Simulation summary

hybrid DFT (HSE06) run on Ni10Au2In3Co (space group Pmmm) finished: calculated Eg = 0.00 eV
hybrid DFT (HSE06) run on monoclinic CsRb3Sn4Bi4 (space group Cm) (remark: doubtful: it includes the strain energy of another functional's geometry) finished: ΔH_mix relative to CsSnBi (P63mc) and RbSnBi (P63mc) = 0.699 meV atom⁻¹
HISS run on Ga2NP (space group Pmc21), (110) surface, 15.2 Å film finished: calculated Eg = 2.27 eV
DFT (r2SCAN) run on tetragonal Ba2MnO4 (space group I4/mmm), Cs-for-Ba substitution, 1 of 10 replaced (remark: not the ground state) finished: substitutional energy = 4.94 eV
DFT (r2SCAN) run on Cs2TaF2Br4 (space group C2/m), neutral Ta interstitial, 36-atom cell finished: maximum host-atom displacement = 1.143 angstrom
HISS run on orthorhombic HgGeSe (space group Pmn21), (100) surface, 11.6 Å slab finished: ionisation energy = 4.88 eV
DFT (LDA) run on ZrS2, Se-for-S substitution in a sheet, doped with 2.08% selenium finished: calculated max. energy gap near EF = 1.054 eV, calculated ε(lowest unoccupied) − ε(highest occupied) = 1.054 eV
optPBE-vdW run on monoclinic Fe3CoRh4As8 (space group Cm) (remark: doubtful: it includes the strain energy of another functional's geometry) finished: formation energy from the elements = -0.27 eV per atom